DFT results

When Ir(EtCp)(cyclo[CH2CH2CHCHCH2CHCHCH]) adsorbed on Ir(100) is calculated with rev-vdW-DF2 (remark: an adsorbate's ring lies on the surface, and has nearly left its metal), the shortest bond from adsorbate Ir to surface Ir is 2.57 Å, the shortest bond from adsorbate C to surface Ir is 2.12 Å, the longest C-C bond length within the adsorbate is 1.54 Å and the longest Ir-C bond length within the adsorbate is 2.20 Å.